{"formula": "lithium borocarbide", "sg": "P6_3/mmc", "xc": "r²SCAN", "calculated least direct gap [eV]": 1.61}
{"formula": "Ba2HfO4", "sg": "I4/mmm", "xc": "r²SCAN", "calculated least direct gap [eV]": 4.04}
{"formula": "BaSrB4C4", "sg": "P4/m", "xc": "HSE06", "calculated least direct gap [eV]": 0.85}
{"formula": "La4O4TeSe", "sg": "P4/mmm", "xc": "HSE06", "calculated least direct gap [eV]": 2.87}
{"formula": "In2UO6", "sg": "P-31m", "xc": "r²SCAN", "calculated least direct gap [eV]": 1.97}
{"formula": "ZrTi2S6", "sg": "P-31m", "xc": "HSE06", "calculated least direct gap [eV]": 1.61}
{"formula": "BiAlTeO6", "sg": "P-31c", "xc": "HSE06", "calculated least direct gap [eV]": 4.12, "calculated band gap with spin-orbit coupling [eV]": 3.33, "density [g/cm³]": 6.84, "energy above competing phases [meV/atom]": -29}
{"formula": "AlNCl4", "sg": "C2/m", "xc": "HSE06", "calculated least direct gap [eV]": 4.33}
{"formula": "KAuTe", "sg": "P63/mmc", "xc": "HSE06+D3", "calculated least direct gap [eV]": 0.13, "density [g/cm³]": 7.04, "energy above competing phases [meV/atom]": -42}
{"formula": "RbAc2CuTeS3", "sg": "Cmcm", "xc": "HSE06", "calculated least direct gap [eV]": 2.57}
{"formula": "KBeAs", "sg": "P6_3/mmc", "xc": "HSE06", "calculated least direct gap [eV]": 1.77}
{"formula": "lithium rhenate(VII)", "sg": "F-43m", "xc": "HSE06", "calculated least direct gap [eV]": 6.15}